Relaxed structures from a DFT study of CH3 adsorbed on Rh(211) precovered with 1.7 hfac per nm²

They can include metastable forms and reference structures, such as a clean host or a free molecule. Learned potentials proposed many of the starting structures, and made any amorphous part.

A slab (C16F18H6O6Rh120), relaxed in rev-vdW-DF2 with the first 60 atoms held:
166
Lattice="13.4753 0 0 -2.6951 13.2031 0 0 0 27.5" pbc="T T F"
Rh 6.738 0 6
Rh -0.27 1.32 6
Rh 6.199 2.641 6
Rh -0.808 3.961 6
Rh 5.66 5.281 6
Rh -1.347 6.601 6
Rh 5.121 7.922 6
Rh -1.887 9.242 6
Rh 4.582 10.562 6
Rh -2.426 11.883 6
Rh 2.156 0.44 6.778
Rh 8.624 1.76 6.778
Rh 1.617 3.081 6.778
Rh 8.085 4.401 6.778
Rh 1.078 5.721 6.778
Rh 7.546 7.042 6.778
Rh 0.539 8.362 6.778
Rh 7.007 9.682 6.778
Rh 0 11.002 6.778
Rh 6.468 12.323 6.778
Rh 11.05 0.88 7.556
Rh 4.043 2.2 7.556
Rh 10.511 3.521 7.556
Rh 3.504 4.841 7.556
Rh 9.972 6.161 7.556
Rh 2.965 7.482 7.556
Rh 9.433 8.802 7.556
Rh 2.426 10.122 7.556
Rh 8.894 11.443 7.556
Rh 1.887 12.763 7.556
Rh 0 0 8.334
Rh 6.468 1.32 8.334
Rh -0.539 2.641 8.334
Rh 5.929 3.961 8.334
Rh -1.078 5.281 8.334
Rh 5.39 6.601 8.334
Rh -1.617 7.922 8.334
Rh 4.851 9.242 8.334
Rh -2.156 10.562 8.334
Rh 4.312 11.883 8.334
Rh 8.894 0.44 9.112
Rh 1.887 1.76 9.112
Rh 8.355 3.081 9.112
Rh 1.347 4.401 9.112
Rh 7.816 5.721 9.112
Rh 0.808 7.042 9.112
Rh 7.277 8.362 9.112
Rh 0.27 9.682 9.112
Rh 6.738 11.002 9.112
Rh -0.269 12.323 9.112
Rh 4.312 0.88 9.89
Rh 10.78 2.2 9.89
Rh 3.773 3.521 9.89
Rh 10.241 4.841 9.89
Rh 3.234 6.161 9.89
Rh 9.702 7.482 9.89
Rh 2.695 8.802 9.89
Rh 9.163 10.122 9.89
Rh 2.156 11.443 9.89
Rh 8.624 12.763 9.89
Rh 6.18 2.64 10.65
Rh 5.102 7.917 10.648
Rh 11.564 9.237 10.645
Rh 11.03 11.883 10.645
Rh 13.185 1.322 10.653
Rh 12.638 3.957 10.662
Rh 5.638 5.275 10.656
Rh 12.109 6.595 10.651
Rh 4.563 10.559 10.652
Rh 4.017 13.199 10.653
Rh 2.14 0.436 11.388
Rh 8.594 1.757 11.404
Rh 1.591 3.083 11.4
Rh 8.063 4.404 11.425
Rh 1.058 5.716 11.392
Rh 7.519 7.031 11.419
Rh 0.514 8.358 11.401
Rh 6.992 9.675 11.387
Rh -0.028 10.996 11.401
Rh 6.444 12.321 11.396
Rh 11.051 0.885 12.217
Rh 4.044 2.196 12.196
Rh 3.507 4.849 12.239
Rh 9.973 6.151 12.195
Rh 2.969 7.482 12.185
Rh 9.442 8.808 12.219
Rh 2.431 10.124 12.208
Rh 8.897 11.445 12.177
Rh 1.892 12.732 12.208
Rh 10.512 3.509 12.25
Rh 0.012 0.01 13.005
Rh 6.449 1.308 13.022
Rh -0.532 2.65 13.034
Rh 5.941 3.963 13.013
Rh -1.068 5.281 13.026
Rh 5.389 6.609 13.007
Rh -1.604 7.927 13.013
Rh 4.867 9.239 13.011
Rh -2.159 10.574 13.005
Rh 4.323 11.876 13.027
Rh 8.848 0.436 13.692
Rh 1.841 1.757 13.681
Rh 8.325 3.043 13.689
Rh 1.345 4.417 13.703
Rh 0.778 7.029 13.683
Rh 7.295 8.389 13.691
Rh 0.231 9.698 13.69
Rh 6.707 10.989 13.679
Rh -0.279 12.336 13.691
Rh 7.793 5.734 13.757
Rh 9.714 7.488 14.441
Rh 4.229 0.911 14.464
Rh 10.734 2.171 14.478
Rh 3.74 3.5 14.453
Rh 10.187 4.826 14.516
Rh 3.195 6.163 14.493
Rh 2.639 8.783 14.458
Rh 9.127 10.136 14.467
Rh 2.135 11.458 14.463
Rh 8.587 12.738 14.46
O 7.304 5.585 15.821
C 4.126 2.079 16.205
O 3.605 6.885 16.328
C 3.411 8.2 16.335
O 9.642 10.817 16.283
C 9.431 12.127 16.307
H 3.865 3.187 16.367
C 10.393 5.854 16.425
O 10.023 7.122 16.377
F -1.675 12.419 16.435
C 9.455 4.733 16.54
F 5.781 8.434 16.505
C 2.028 8.689 16.517
O 1.921 11.117 16.514
C 8.047 12.607 16.509
F -0.196 1.021 16.639
O 10.576 1.815 16.554
H 5.125 1.956 16.648
C 8.026 4.94 16.609
F -0.785 6.493 16.559
F 4.614 10.277 16.646
H 3.346 1.541 16.767
H 1.347 7.874 16.788
H 7.379 11.788 16.808
C 4.611 8.953 16.933
C 10.624 12.896 16.898
F 12.228 4.396 16.986
C 1.58 9.987 16.95
C 10.371 0.686 17.058
H 9.825 3.878 17.113
C 11.764 5.662 17.094
F -0.712 9.607 17.409
F 7.243 2.899 17.503
C 7.275 4.239 17.765
F 6.014 4.671 17.877
C 0.447 9.986 18.006
F 8.296 0.249 18.117
F 10.631 12.75 18.246
F 4.586 8.837 18.285
C 9.568 0.651 18.378
F 11.678 5.953 18.414
F 0.272 11.199 18.545
F 7.904 4.417 18.942
F 9.525 1.855 18.967
F 0.707 9.106 19
F 7.413 12.972 19.244

A slab (C16F18H6O6Rh120), relaxed in rev-vdW-DF2 with the first 60 atoms held:
166
Lattice="13.4753 0 0 -2.6951 13.2031 0 0 0 27.5" pbc="T T F"
Rh 6.738 0 6
Rh -0.27 1.32 6
Rh 6.199 2.641 6
Rh -0.808 3.961 6
Rh 5.66 5.281 6
Rh -1.347 6.601 6
Rh 5.121 7.922 6
Rh -1.887 9.242 6
Rh 4.582 10.562 6
Rh -2.426 11.883 6
Rh 2.156 0.44 6.778
Rh 8.624 1.76 6.778
Rh 1.617 3.081 6.778
Rh 8.085 4.401 6.778
Rh 1.078 5.721 6.778
Rh 7.546 7.042 6.778
Rh 0.539 8.362 6.778
Rh 7.007 9.682 6.778
Rh 0 11.002 6.778
Rh 6.468 12.323 6.778
Rh 11.05 0.88 7.556
Rh 4.043 2.2 7.556
Rh 10.511 3.521 7.556
Rh 3.504 4.841 7.556
Rh 9.972 6.161 7.556
Rh 2.965 7.482 7.556
Rh 9.433 8.802 7.556
Rh 2.426 10.122 7.556
Rh 8.894 11.443 7.556
Rh 1.887 12.763 7.556
Rh 0 0 8.334
Rh 6.468 1.32 8.334
Rh -0.539 2.641 8.334
Rh 5.929 3.961 8.334
Rh -1.078 5.281 8.334
Rh 5.39 6.601 8.334
Rh -1.617 7.922 8.334
Rh 4.851 9.242 8.334
Rh -2.156 10.562 8.334
Rh 4.312 11.883 8.334
Rh 8.894 0.44 9.112
Rh 1.887 1.76 9.112
Rh 8.355 3.081 9.112
Rh 1.347 4.401 9.112
Rh 7.816 5.721 9.112
Rh 0.808 7.042 9.112
Rh 7.277 8.362 9.112
Rh 0.27 9.682 9.112
Rh 6.738 11.002 9.112
Rh -0.269 12.323 9.112
Rh 4.312 0.88 9.89
Rh 10.78 2.2 9.89
Rh 3.773 3.521 9.89
Rh 10.241 4.841 9.89
Rh 3.234 6.161 9.89
Rh 9.702 7.482 9.89
Rh 2.695 8.802 9.89
Rh 9.163 10.122 9.89
Rh 2.156 11.443 9.89
Rh 8.624 12.763 9.89
Rh 6.18 2.64 10.65
Rh 5.102 7.917 10.648
Rh 11.564 9.237 10.645
Rh 11.03 11.883 10.645
Rh 13.185 1.323 10.653
Rh 12.639 3.957 10.662
Rh 5.638 5.275 10.656
Rh 12.109 6.595 10.651
Rh 4.563 10.559 10.652
Rh 4.017 13.199 10.653
Rh 2.14 0.436 11.388
Rh 8.594 1.757 11.405
Rh 1.591 3.083 11.4
Rh 8.064 4.404 11.425
Rh 1.058 5.716 11.392
Rh 7.52 7.031 11.419
Rh 0.514 8.358 11.401
Rh 6.993 9.675 11.387
Rh -0.028 10.996 11.401
Rh 6.445 12.321 11.396
Rh 11.051 0.885 12.217
Rh 4.045 2.196 12.196
Rh 3.507 4.849 12.24
Rh 9.973 6.151 12.195
Rh 2.969 7.482 12.185
Rh 9.441 8.808 12.219
Rh 2.431 10.124 12.209
Rh 8.897 11.445 12.177
Rh 1.893 12.732 12.208
Rh 10.512 3.508 12.25
Rh 0.011 0.009 13.005
Rh 6.449 1.308 13.022
Rh -0.531 2.65 13.034
Rh 5.941 3.963 13.013
Rh -1.067 5.281 13.025
Rh 5.389 6.609 13.008
Rh -1.604 7.927 13.013
Rh 4.867 9.239 13.011
Rh -2.159 10.574 13.005
Rh 4.324 11.876 13.027
Rh 8.849 0.435 13.692
Rh 1.841 1.757 13.681
Rh 8.325 3.043 13.689
Rh 1.345 4.417 13.703
Rh 0.778 7.03 13.682
Rh 7.294 8.388 13.691
Rh 0.231 9.698 13.69
Rh 6.708 10.99 13.68
Rh -0.279 12.336 13.691
Rh 7.793 5.734 13.758
Rh 9.715 7.489 14.441
Rh 4.229 0.912 14.463
Rh 10.735 2.171 14.478
Rh 3.74 3.501 14.453
Rh 10.19 4.825 14.515
Rh 3.194 6.165 14.494
Rh 2.638 8.785 14.459
Rh 9.125 10.136 14.466
Rh 2.135 11.459 14.463
Rh 8.588 12.738 14.462
O 7.308 5.58 15.823
C 4.141 2.081 16.203
O 3.593 6.883 16.332
C 3.405 8.2 16.338
O 9.635 10.81 16.285
C 9.432 12.121 16.309
H 3.861 3.184 16.368
C 10.399 5.854 16.425
O 10.03 7.121 16.375
F -1.673 12.401 16.428
C 9.461 4.733 16.541
F 5.776 8.427 16.503
C 2.025 8.697 16.515
O 1.925 11.125 16.516
C 8.052 12.612 16.512
F -0.184 1.009 16.639
O 10.59 1.82 16.555
H 5.145 1.972 16.638
C 8.033 4.937 16.612
F -0.779 6.489 16.555
F 4.613 10.272 16.651
H 3.374 1.531 16.773
H 1.338 7.888 16.787
H 7.378 11.799 16.813
C 4.608 8.947 16.935
C 10.63 12.883 16.896
F 12.232 4.393 16.988
C 1.589 9.997 16.959
C 10.39 0.694 17.067
H 9.833 3.878 17.113
C 11.77 5.661 17.094
F 7.263 2.894 17.516
F -0.683 9.586 17.484
C 7.285 4.236 17.77
F 6.022 4.66 17.879
C 0.483 9.998 18.044
F 8.347 0.242 18.179
F 10.643 12.736 18.244
F 4.586 8.828 18.287
C 9.617 0.666 18.405
F 11.686 5.955 18.413
F 0.299 11.218 18.564
F 7.912 4.425 18.947
F 9.57 1.877 18.979
F 0.786 9.143 19.046
F 7.496 13.007 19.27

A slab (C16F18H6O6Rh120), relaxed in rev-vdW-DF2 with the first 60 atoms held:
166
Lattice="13.4753 0 0 -2.6951 13.2031 0 0 0 27.5" pbc="T T F"
Rh 6.738 0 6
Rh -0.27 1.32 6
Rh 6.199 2.641 6
Rh -0.808 3.961 6
Rh 5.66 5.281 6
Rh -1.347 6.601 6
Rh 5.121 7.922 6
Rh -1.887 9.242 6
Rh 4.582 10.562 6
Rh -2.426 11.883 6
Rh 2.156 0.44 6.778
Rh 8.624 1.76 6.778
Rh 1.617 3.081 6.778
Rh 8.085 4.401 6.778
Rh 1.078 5.721 6.778
Rh 7.546 7.042 6.778
Rh 0.539 8.362 6.778
Rh 7.007 9.682 6.778
Rh 0 11.002 6.778
Rh 6.468 12.323 6.778
Rh 11.05 0.88 7.556
Rh 4.043 2.2 7.556
Rh 10.511 3.521 7.556
Rh 3.504 4.841 7.556
Rh 9.972 6.161 7.556
Rh 2.965 7.482 7.556
Rh 9.433 8.802 7.556
Rh 2.426 10.122 7.556
Rh 8.894 11.443 7.556
Rh 1.887 12.763 7.556
Rh 0 0 8.334
Rh 6.468 1.32 8.334
Rh -0.539 2.641 8.334
Rh 5.929 3.961 8.334
Rh -1.078 5.281 8.334
Rh 5.39 6.601 8.334
Rh -1.617 7.922 8.334
Rh 4.851 9.242 8.334
Rh -2.156 10.562 8.334
Rh 4.312 11.883 8.334
Rh 8.894 0.44 9.112
Rh 1.887 1.76 9.112
Rh 8.355 3.081 9.112
Rh 1.347 4.401 9.112
Rh 7.816 5.721 9.112
Rh 0.808 7.042 9.112
Rh 7.277 8.362 9.112
Rh 0.27 9.682 9.112
Rh 6.738 11.002 9.112
Rh -0.269 12.323 9.112
Rh 4.312 0.88 9.89
Rh 10.78 2.2 9.89
Rh 3.773 3.521 9.89
Rh 10.241 4.841 9.89
Rh 3.234 6.161 9.89
Rh 9.702 7.482 9.89
Rh 2.695 8.802 9.89
Rh 9.163 10.122 9.89
Rh 2.156 11.443 9.89
Rh 8.624 12.763 9.89
Rh 6.18 2.64 10.65
Rh 5.102 7.917 10.648
Rh 11.564 9.237 10.645
Rh 11.03 11.883 10.645
Rh 13.185 1.322 10.653
Rh 12.638 3.957 10.662
Rh 5.638 5.275 10.656
Rh 12.109 6.595 10.651
Rh 4.563 10.559 10.652
Rh 4.017 13.199 10.653
Rh 2.14 0.436 11.388
Rh 8.594 1.757 11.404
Rh 1.591 3.083 11.4
Rh 8.063 4.404 11.425
Rh 1.058 5.716 11.392
Rh 7.519 7.031 11.419
Rh 0.514 8.358 11.401
Rh 6.993 9.675 11.387
Rh -0.028 10.996 11.401
Rh 6.444 12.321 11.396
Rh 11.051 0.885 12.217
Rh 4.044 2.196 12.196
Rh 3.507 4.849 12.239
Rh 9.973 6.151 12.195
Rh 2.969 7.482 12.185
Rh 9.442 8.808 12.219
Rh 2.431 10.124 12.208
Rh 8.897 11.445 12.177
Rh 1.892 12.732 12.208
Rh 10.512 3.509 12.25
Rh 0.011 0.01 13.006
Rh 6.449 1.308 13.022
Rh -0.532 2.65 13.034
Rh 5.941 3.963 13.013
Rh -1.068 5.281 13.026
Rh 5.389 6.609 13.007
Rh -1.604 7.927 13.013
Rh 4.867 9.239 13.011
Rh -2.159 10.574 13.005
Rh 4.323 11.876 13.027
Rh 8.848 0.436 13.692
Rh 1.841 1.757 13.681
Rh 8.325 3.043 13.689
Rh 1.345 4.417 13.703
Rh 0.778 7.029 13.683
Rh 7.295 8.389 13.691
Rh 0.231 9.697 13.69
Rh 6.707 10.989 13.679
Rh -0.279 12.336 13.691
Rh 7.792 5.734 13.757
Rh 9.714 7.488 14.441
Rh 4.229 0.912 14.463
Rh 10.734 2.171 14.478
Rh 3.741 3.5 14.453
Rh 10.187 4.826 14.516
Rh 3.195 6.163 14.493
Rh 2.639 8.783 14.458
Rh 9.126 10.136 14.467
Rh 2.135 11.458 14.463
Rh 8.587 12.738 14.46
O 7.304 5.585 15.821
C 4.133 2.079 16.204
O 3.604 6.884 16.328
C 3.409 8.2 16.336
O 9.639 10.816 16.284
C 9.429 12.125 16.308
H 3.874 3.188 16.367
C 10.393 5.854 16.425
O 10.023 7.122 16.377
F -1.677 12.417 16.435
C 9.454 4.733 16.54
F 5.779 8.434 16.505
C 2.027 8.688 16.516
O 1.919 11.117 16.514
C 8.045 12.607 16.509
F -0.197 1.019 16.641
O 10.575 1.815 16.554
H 5.134 1.956 16.644
C 8.026 4.94 16.61
F -0.785 6.492 16.559
F 4.612 10.276 16.647
H 3.355 1.542 16.77
H 1.345 7.874 16.787
H 7.377 11.789 16.808
C 4.609 8.953 16.934
C 10.622 12.894 16.899
F 12.227 4.396 16.987
C 1.578 9.986 16.95
C 10.371 0.687 17.059
H 9.825 3.878 17.113
C 11.764 5.662 17.094
F -0.711 9.6 17.415
F 7.245 2.9 17.507
C 7.275 4.24 17.766
F 6.014 4.671 17.878
C 0.448 9.985 18.009
F 8.3 0.249 18.125
F 10.631 12.746 18.247
F 4.584 8.836 18.286
C 9.572 0.653 18.381
F 11.677 5.954 18.414
F 0.27 11.198 18.545
F 7.904 4.421 18.944
F 9.531 1.857 18.97
F 0.714 9.109 19.004
F 7.42 12.975 19.247

A slab (C16F18H6O6Rh120), relaxed in rev-vdW-DF2 with the first 60 atoms held:
166
Lattice="13.4753 0 0 -2.6951 13.2031 0 0 0 27.5" pbc="T T F"
Rh 6.738 0 6
Rh -0.27 1.32 6
Rh 6.199 2.641 6
Rh -0.808 3.961 6
Rh 5.66 5.281 6
Rh -1.347 6.601 6
Rh 5.121 7.922 6
Rh -1.887 9.242 6
Rh 4.582 10.562 6
Rh -2.426 11.883 6
Rh 2.156 0.44 6.778
Rh 8.624 1.76 6.778
Rh 1.617 3.081 6.778
Rh 8.085 4.401 6.778
Rh 1.078 5.721 6.778
Rh 7.546 7.042 6.778
Rh 0.539 8.362 6.778
Rh 7.007 9.682 6.778
Rh 0 11.002 6.778
Rh 6.468 12.323 6.778
Rh 11.05 0.88 7.556
Rh 4.043 2.2 7.556
Rh 10.511 3.521 7.556
Rh 3.504 4.841 7.556
Rh 9.972 6.161 7.556
Rh 2.965 7.482 7.556
Rh 9.433 8.802 7.556
Rh 2.426 10.122 7.556
Rh 8.894 11.443 7.556
Rh 1.887 12.763 7.556
Rh 0 0 8.334
Rh 6.468 1.32 8.334
Rh -0.539 2.641 8.334
Rh 5.929 3.961 8.334
Rh -1.078 5.281 8.334
Rh 5.39 6.601 8.334
Rh -1.617 7.922 8.334
Rh 4.851 9.242 8.334
Rh -2.156 10.562 8.334
Rh 4.312 11.883 8.334
Rh 8.894 0.44 9.112
Rh 1.887 1.76 9.112
Rh 8.355 3.081 9.112
Rh 1.347 4.401 9.112
Rh 7.816 5.721 9.112
Rh 0.808 7.042 9.112
Rh 7.277 8.362 9.112
Rh 0.27 9.682 9.112
Rh 6.738 11.002 9.112
Rh -0.269 12.323 9.112
Rh 4.312 0.88 9.89
Rh 10.78 2.2 9.89
Rh 3.773 3.521 9.89
Rh 10.241 4.841 9.89
Rh 3.234 6.161 9.89
Rh 9.702 7.482 9.89
Rh 2.695 8.802 9.89
Rh 9.163 10.122 9.89
Rh 2.156 11.443 9.89
Rh 8.624 12.763 9.89
Rh 5.101 7.922 10.647
Rh 11.028 11.882 10.648
Rh 4.021 13.2 10.646
Rh 13.18 1.318 10.655
Rh 6.179 2.639 10.651
Rh 12.648 3.965 10.653
Rh 5.633 5.275 10.652
Rh 12.112 6.602 10.659
Rh 11.564 9.237 10.657
Rh 4.56 10.558 10.652
Rh 2.133 0.44 11.394
Rh 8.607 1.758 11.388
Rh 1.588 3.084 11.406
Rh 8.064 4.399 11.395
Rh 1.059 5.73 11.416
Rh 7.516 7.033 11.403
Rh 0.518 8.353 11.42
Rh 6.99 9.674 11.393
Rh -0.029 10.992 11.395
Rh 6.439 12.323 11.4
Rh 11.05 0.885 12.233
Rh 4.048 2.202 12.204
Rh 10.515 3.523 12.187
Rh 3.505 4.831 12.232
Rh 9.98 6.16 12.216
Rh 2.959 7.489 12.194
Rh 9.446 8.768 12.22
Rh 2.431 10.134 12.224
Rh 8.894 11.436 12.194
Rh 1.886 12.763 12.179
Rh 0.014 0.012 13.02
Rh 6.476 1.318 13.009
Rh 12.924 2.652 13.021
Rh 5.943 3.96 13.027
Rh -1.068 5.288 13.021
Rh 5.381 6.606 13.008
Rh -1.604 7.926 13.022
Rh 4.867 9.246 13.017
Rh 11.312 10.561 13.022
Rh 4.316 11.886 13.018
Rh 8.886 0.443 13.694
Rh 1.844 1.772 13.686
Rh 8.319 3.063 13.674
Rh 1.346 4.403 13.694
Rh 7.775 5.731 13.685
Rh 7.264 8.374 13.694
Rh 0.258 9.727 13.689
Rh 6.695 10.997 13.685
Rh -0.31 12.317 13.678
Rh 0.798 7.055 13.775
Rh 8.601 12.741 14.447
Rh 4.252 0.86 14.459
Rh 10.716 2.192 14.482
Rh 3.758 3.507 14.46
Rh 10.168 4.811 14.488
Rh 3.226 6.16 14.459
Rh 9.655 7.481 14.474
Rh 2.709 8.822 14.488
Rh 9.085 10.154 14.459
Rh 2.111 11.475 14.471
O 0.328 7.266 15.852
C 9.186 11.366 16.177
C 5.014 0.27 16.341
O 2.513 12.157 16.33
O 10.85 2.786 16.388
C 10.716 4.108 16.435
O 3.265 6.609 16.401
C 3.277 7.931 16.43
H 8.813 12.434 16.371
F 7.383 0.51 16.516
C 3.632 0.758 16.514
O 3.52 3.184 16.506
C 9.363 4.692 16.455
O 9.304 7.119 16.507
F 5.669 7.935 16.452
C 0.745 8.288 16.462
H 10.236 11.343 16.503
H 8.595 3.926 16.628
F -0.411 4.504 16.565
C 2.095 8.767 16.567
F 6.21 2.348 16.663
F -1.552 8.934 16.731
H 8.532 10.754 16.822
H 0.254 13.146 16.779
C 6.211 1.023 16.946
C 3.18 2.057 16.946
F 4.679 9.845 16.862
C 8.991 6.001 16.97
C 4.579 8.504 17.018
H 2.231 9.727 17.072
C 11.89 4.748 17.184
F 11.746 6.082 17.327
C -0.328 9.067 17.27
F -0.048 10.395 17.341
F 0.908 1.589 17.421
F 6.854 5.439 17.829
C 2.049 2.056 18.003
C 8.037 6 18.188
F 6.183 0.901 18.297
F 4.632 8.244 18.347
F 11.967 4.216 18.428
F 1.812 3.276 18.485
F -0.367 8.591 18.536
F 7.806 7.234 18.647
F 2.348 1.23 19.032
F 8.561 5.255 19.188

A slab (C15F18H3O6Rh120), relaxed in rev-vdW-DF2 with the first 60 atoms held:
162
Lattice="13.4753 0 0 -2.6951 13.2031 0 0 0 27.5" pbc="T T F"
Rh 6.738 0 6
Rh -0.27 1.32 6
Rh 6.199 2.641 6
Rh -0.808 3.961 6
Rh 5.66 5.281 6
Rh -1.347 6.601 6
Rh 5.121 7.922 6
Rh -1.887 9.242 6
Rh 4.582 10.562 6
Rh -2.426 11.883 6
Rh 2.156 0.44 6.778
Rh 8.624 1.76 6.778
Rh 1.617 3.081 6.778
Rh 8.085 4.401 6.778
Rh 1.078 5.721 6.778
Rh 7.546 7.042 6.778
Rh 0.539 8.362 6.778
Rh 7.007 9.682 6.778
Rh 0 11.002 6.778
Rh 6.468 12.323 6.778
Rh 11.05 0.88 7.556
Rh 4.043 2.2 7.556
Rh 10.511 3.521 7.556
Rh 3.504 4.841 7.556
Rh 9.972 6.161 7.556
Rh 2.965 7.482 7.556
Rh 9.433 8.802 7.556
Rh 2.426 10.122 7.556
Rh 8.894 11.443 7.556
Rh 1.887 12.763 7.556
Rh 0 0 8.334
Rh 6.468 1.32 8.334
Rh -0.539 2.641 8.334
Rh 5.929 3.961 8.334
Rh -1.078 5.281 8.334
Rh 5.39 6.601 8.334
Rh -1.617 7.922 8.334
Rh 4.851 9.242 8.334
Rh -2.156 10.562 8.334
Rh 4.312 11.883 8.334
Rh 8.894 0.44 9.112
Rh 1.887 1.76 9.112
Rh 8.355 3.081 9.112
Rh 1.347 4.401 9.112
Rh 7.816 5.721 9.112
Rh 0.808 7.042 9.112
Rh 7.277 8.362 9.112
Rh 0.27 9.682 9.112
Rh 6.738 11.002 9.112
Rh -0.269 12.323 9.112
Rh 4.312 0.88 9.89
Rh 10.78 2.2 9.89
Rh 3.773 3.521 9.89
Rh 10.241 4.841 9.89
Rh 3.234 6.161 9.89
Rh 9.702 7.482 9.89
Rh 2.695 8.802 9.89
Rh 9.163 10.122 9.89
Rh 2.156 11.443 9.89
Rh 8.624 12.763 9.89
Rh 6.179 2.639 10.649
Rh 5.104 7.919 10.647
Rh 11.563 9.235 10.646
Rh 11.029 11.882 10.646
Rh 13.185 1.321 10.654
Rh 12.638 3.956 10.663
Rh 5.641 5.274 10.653
Rh 12.107 6.593 10.653
Rh 4.564 10.56 10.652
Rh 4.017 13.2 10.653
Rh 2.138 0.434 11.387
Rh 8.597 1.757 11.401
Rh 1.59 3.082 11.398
Rh 8.062 4.401 11.424
Rh 1.053 5.717 11.392
Rh 7.52 7.032 11.415
Rh 0.51 8.356 11.401
Rh 6.994 9.676 11.387
Rh -0.03 10.993 11.4
Rh 6.444 12.322 11.395
Rh 11.053 0.883 12.218
Rh 4.043 2.199 12.183
Rh 3.504 4.867 12.212
Rh 9.97 6.145 12.196
Rh 2.965 7.49 12.178
Rh 9.44 8.804 12.22
Rh 2.43 10.116 12.206
Rh 8.897 11.444 12.178
Rh 1.888 12.731 12.214
Rh 10.514 3.505 12.251
Rh 0.016 0.011 13.006
Rh 6.452 1.314 13.023
Rh -0.526 2.646 13.033
Rh 5.929 3.962 13.022
Rh -1.07 5.275 13.032
Rh 5.386 6.611 13.005
Rh -1.607 7.921 13.014
Rh 4.867 9.241 13.011
Rh 11.314 10.57 13.005
Rh 4.322 11.875 13.028
Rh 8.848 0.434 13.691
Rh 1.875 1.761 13.688
Rh 8.321 3.041 13.688
Rh 1.358 4.411 13.703
Rh 7.788 5.736 13.745
Rh 0.779 7.023 13.683
Rh 7.29 8.389 13.689
Rh 0.229 9.693 13.689
Rh 6.707 10.991 13.679
Rh -0.284 12.328 13.691
Rh 4.253 0.887 14.418
Rh 3.735 3.49 14.422
Rh 9.711 7.483 14.444
Rh 10.736 2.167 14.477
Rh 10.177 4.822 14.517
Rh 3.201 6.16 14.489
Rh 2.64 8.776 14.458
Rh 9.123 10.134 14.465
Rh 2.129 11.446 14.465
Rh 8.59 12.736 14.464
O 7.278 5.58 15.803
O 3.61 6.879 16.322
C 3.41 8.193 16.335
O 9.625 10.798 16.288
C 9.433 12.11 16.313
C 10.313 5.849 16.445
O 9.912 7.107 16.391
F -1.67 12.377 16.404
C 9.409 4.705 16.547
C 7.974 4.831 16.527
F 5.779 8.437 16.503
C 2.026 8.676 16.515
O 1.906 11.102 16.51
C 8.058 12.613 16.513
F -0.172 0.99 16.64
O 10.605 1.82 16.556
F -0.88 6.543 16.579
F 4.604 10.274 16.646
H 1.347 7.859 16.787
H 7.376 11.808 16.814
C 4.608 8.95 16.933
C 10.642 12.863 16.89
F 12.181 4.437 17.013
C 1.577 9.973 16.955
C 10.416 0.699 17.077
F 7.364 2.611 17.102
H 9.797 3.845 17.099
C 11.688 5.693 17.117
F 5.864 4.165 17.436
F -0.706 9.594 17.445
C 7.176 3.907 17.48
C 0.462 9.969 18.029
F 10.67 12.706 18.236
F 8.454 0.152 18.292
F 4.585 8.834 18.285
C 9.697 0.673 18.445
F 11.594 5.986 18.435
F 0.296 11.178 18.576
F 7.6 4.036 18.754
F 9.589 1.898 18.977
F 0.736 9.083 19.012
F 7.674 13.09 19.313
